Relaxed structures from a DFT study of the reaction MoOCl4 → MoOCl3* + Cl* (dissociative adsorption) on bare Ta(110)

They can include metastable forms and reference structures, such as a clean host or a free molecule. Learned potentials proposed many of the starting structures, and made any amorphous part.

A slab (Cl4MoOTa64), relaxed in r2SCAN+rVV10 with the first 32 atoms held:
70
Lattice="11.4097 0 0 -3.8032 10.7572 0 0 0 27.5" pbc="T T F"
Ta 0.951 1.345 6
Ta 3.803 1.345 6
Ta 6.656 1.345 6
Ta 9.508 1.345 6
Ta 0 4.034 6
Ta 2.852 4.034 6
Ta 5.705 4.034 6
Ta 8.557 4.034 6
Ta -0.951 6.723 6
Ta 1.902 6.723 6
Ta 4.754 6.723 6
Ta 7.606 6.723 6
Ta -1.902 9.412 6
Ta 0.951 9.412 6
Ta 3.803 9.412 6
Ta 6.656 9.412 6
Ta 0 0 8.329
Ta 2.852 0 8.329
Ta 5.705 0 8.329
Ta 8.557 0 8.329
Ta -0.951 2.689 8.329
Ta 1.902 2.689 8.329
Ta 4.754 2.689 8.329
Ta 7.606 2.689 8.329
Ta -1.902 5.379 8.329
Ta 0.951 5.379 8.329
Ta 3.803 5.379 8.329
Ta 6.656 5.379 8.329
Ta -2.852 8.068 8.329
Ta 0 8.068 8.329
Ta 2.852 8.068 8.329
Ta 5.705 8.068 8.329
Ta 6.667 1.373 10.601
Ta -0.007 4.017 10.632
Ta 5.705 4.046 10.63
Ta 8.562 4.033 10.6
Ta -0.954 6.715 10.637
Ta 7.602 6.72 10.629
Ta 0.937 9.408 10.633
Ta 3.815 9.434 10.633
Ta 0.947 1.336 10.663
Ta 9.506 1.334 10.665
Ta 3.792 1.365 10.676
Ta 2.848 4.042 10.663
Ta 1.9 6.718 10.678
Ta 4.751 6.728 10.651
Ta -1.917 9.41 10.677
Ta 6.659 9.414 10.651
Ta 5.687 0.175 12.812
Ta 7.627 2.725 12.834
Ta 11.336 0.015 12.914
Ta 1.832 2.733 12.898
Ta 10.451 2.669 12.895
Ta 4.738 2.814 12.949
Ta 0.931 5.312 12.927
Ta 9.495 5.321 12.854
Ta 3.861 5.357 12.916
Ta 6.663 5.372 12.885
Ta -0.034 7.988 12.918
Ta 5.796 8.025 12.87
Ta 8.511 8.024 12.937
Ta 2.919 8.159 12.942
Ta 2.811 0.01 13.015
Ta 4.678 10.717 13.008
O 3.145 9.831 14.19
Cl 1.64 6.88 14.843
Mo 1.108 9.438 14.775
Cl 4.223 1.145 14.885
Cl -1.521 9.064 14.9
Cl 1.247 9.425 17.127

A slab (Cl4MoOTa64), relaxed in r2SCAN+rVV10 with the first 32 atoms held:
70
Lattice="11.4097 0 0 -3.8032 10.7572 0 0 0 27.5" pbc="T T F"
Ta 0.951 1.345 6
Ta 3.803 1.345 6
Ta 6.656 1.345 6
Ta 9.508 1.345 6
Ta 0 4.034 6
Ta 2.852 4.034 6
Ta 5.705 4.034 6
Ta 8.557 4.034 6
Ta -0.951 6.723 6
Ta 1.902 6.723 6
Ta 4.754 6.723 6
Ta 7.606 6.723 6
Ta -1.902 9.412 6
Ta 0.951 9.412 6
Ta 3.803 9.412 6
Ta 6.656 9.412 6
Ta 0 0 8.329
Ta 2.852 0 8.329
Ta 5.705 0 8.329
Ta 8.557 0 8.329
Ta -0.951 2.689 8.329
Ta 1.902 2.689 8.329
Ta 4.754 2.689 8.329
Ta 7.606 2.689 8.329
Ta -1.902 5.379 8.329
Ta 0.951 5.379 8.329
Ta 3.803 5.379 8.329
Ta 6.656 5.379 8.329
Ta -2.852 8.068 8.329
Ta 0 8.068 8.329
Ta 2.852 8.068 8.329
Ta 5.705 8.068 8.329
Ta 3.817 1.379 10.604
Ta 6.67 1.359 10.631
Ta 0 4.036 10.646
Ta 2.858 4.037 10.644
Ta 8.553 4.027 10.595
Ta -0.964 6.701 10.638
Ta 4.765 6.714 10.647
Ta 7.606 6.719 10.649
Ta 0.963 9.419 10.567
Ta 0.94 1.346 10.66
Ta 9.506 1.337 10.652
Ta 5.71 4.023 10.66
Ta 1.91 6.715 10.698
Ta -1.915 9.391 10.683
Ta 3.814 9.403 10.687
Ta 6.647 9.419 10.656
Ta 1.833 2.784 12.837
Ta 5.77 8.025 12.84
Ta -0.016 8.1 12.825
Ta 1.917 10.747 12.845
Ta 11.348 0.02 12.941
Ta 2.854 0.117 12.899
Ta 7.639 2.718 12.851
Ta 10.45 2.682 12.875
Ta 3.877 5.316 12.926
Ta 6.672 5.347 12.892
Ta 9.446 5.313 12.917
Ta 4.757 2.61 12.982
Ta 0.957 5.338 13.015
Ta 8.513 8.054 13.001
Ta 4.784 10.741 12.965
Ta 2.854 8.055 13.066
O 4.32 0.966 14.223
Cl -0.701 6.531 14.773
Mo 0.526 9.66 14.772
Cl 2.56 6.205 14.876
Cl -2.211 9.772 14.938
Cl 3.049 9.754 14.998

A slab (Cl4MoOTa64), relaxed in r2SCAN+rVV10 with the first 32 atoms held:
70
Lattice="11.4097 0 0 -3.8032 10.7572 0 0 0 27.5" pbc="T T F"
Ta 0.951 1.345 6
Ta 3.803 1.345 6
Ta 6.656 1.345 6
Ta 9.508 1.345 6
Ta 0 4.034 6
Ta 2.852 4.034 6
Ta 5.705 4.034 6
Ta 8.557 4.034 6
Ta -0.951 6.723 6
Ta 1.902 6.723 6
Ta 4.754 6.723 6
Ta 7.606 6.723 6
Ta -1.902 9.412 6
Ta 0.951 9.412 6
Ta 3.803 9.412 6
Ta 6.656 9.412 6
Ta 0 0 8.329
Ta 2.852 0 8.329
Ta 5.705 0 8.329
Ta 8.557 0 8.329
Ta -0.951 2.689 8.329
Ta 1.902 2.689 8.329
Ta 4.754 2.689 8.329
Ta 7.606 2.689 8.329
Ta -1.902 5.379 8.329
Ta 0.951 5.379 8.329
Ta 3.803 5.379 8.329
Ta 6.656 5.379 8.329
Ta -2.852 8.068 8.329
Ta 0 8.068 8.329
Ta 2.852 8.068 8.329
Ta 5.705 8.068 8.329
Ta 0.947 1.349 10.623
Ta 6.643 1.335 10.639
Ta 9.503 1.34 10.644
Ta 3.797 1.352 10.643
Ta 0.002 4.04 10.649
Ta 2.842 4.047 10.643
Ta 5.657 3.991 10.612
Ta -0.937 6.732 10.63
Ta 4.734 6.735 10.632
Ta 7.633 6.781 10.611
Ta -1.903 9.411 10.645
Ta 8.569 4.026 10.663
Ta 1.886 6.738 10.657
Ta 0.939 9.421 10.669
Ta 3.784 9.426 10.715
Ta 6.64 9.421 10.653
Ta 6.705 5.343 12.727
Ta 1.868 2.725 12.847
Ta 2.821 0.036 12.888
Ta 11.383 0.012 12.854
Ta 5.59 0.097 12.929
Ta -0.89 2.623 12.878
Ta 7.643 2.619 12.911
Ta -1.796 5.379 12.933
Ta 0.913 5.436 12.884
Ta 5.662 8.038 12.949
Ta -0.093 8.105 12.904
Ta 8.542 0.063 12.975
Ta 4.726 2.678 12.974
Ta 3.774 5.454 12.975
Ta -2.816 8.065 12.964
Ta 2.748 8.086 13.026
O 4.187 7.134 14.241
Mo 5.833 5.97 14.823
Cl 3.237 9.934 14.833
Cl 8.05 4.39 14.864
Cl 7.125 8.055 15.139
Cl 4.292 4.067 15.154

A slab (Cl4MoOTa64), relaxed in r2SCAN+rVV10 with the first 32 atoms held:
70
Lattice="11.4097 0 0 -3.8032 10.7572 0 0 0 27.5" pbc="T T F"
Ta 0.951 1.345 6
Ta 3.803 1.345 6
Ta 6.656 1.345 6
Ta 9.508 1.345 6
Ta 0 4.034 6
Ta 2.852 4.034 6
Ta 5.705 4.034 6
Ta 8.557 4.034 6
Ta -0.951 6.723 6
Ta 1.902 6.723 6
Ta 4.754 6.723 6
Ta 7.606 6.723 6
Ta -1.902 9.412 6
Ta 0.951 9.412 6
Ta 3.803 9.412 6
Ta 6.656 9.412 6
Ta 0 0 8.329
Ta 2.852 0 8.329
Ta 5.705 0 8.329
Ta 8.557 0 8.329
Ta -0.951 2.689 8.329
Ta 1.902 2.689 8.329
Ta 4.754 2.689 8.329
Ta 7.606 2.689 8.329
Ta -1.902 5.379 8.329
Ta 0.951 5.379 8.329
Ta 3.803 5.379 8.329
Ta 6.656 5.379 8.329
Ta -2.852 8.068 8.329
Ta 0 8.068 8.329
Ta 2.852 8.068 8.329
Ta 5.705 8.068 8.329
Ta 0.955 1.348 10.648
Ta 6.654 1.343 10.644
Ta 9.513 1.343 10.622
Ta 3.808 1.361 10.629
Ta 0.016 4.027 10.644
Ta 8.567 4.031 10.642
Ta -0.975 6.662 10.614
Ta 1.919 6.708 10.632
Ta 7.602 6.708 10.639
Ta 6.654 9.406 10.644
Ta 0.996 9.456 10.612
Ta 2.872 4.023 10.656
Ta 5.717 4.025 10.666
Ta 4.772 6.71 10.715
Ta -1.912 9.42 10.663
Ta 3.817 9.402 10.654
Ta -0.049 8.104 12.728
Ta -0.905 2.664 12.848
Ta 11.327 0.034 12.876
Ta 2.819 0.1 12.933
Ta 4.818 2.613 12.906
Ta 1.969 2.672 12.883
Ta 7.65 2.674 12.885
Ta 6.783 5.305 12.929
Ta 2.839 8.017 12.947
Ta 8.481 8.075 12.912
Ta 4.776 10.737 12.857
Ta 5.686 0.033 12.961
Ta 3.853 5.284 13.026
Ta 9.504 5.346 12.975
Ta 1.033 5.377 12.975
Ta 5.771 8.076 12.974
O 2.478 6.328 14.241
Cl 5.434 6.365 14.833
Mo 0.834 7.495 14.822
Cl -1.403 9.057 14.863
Cl 2.379 9.406 15.136
Cl -0.448 5.408 15.154
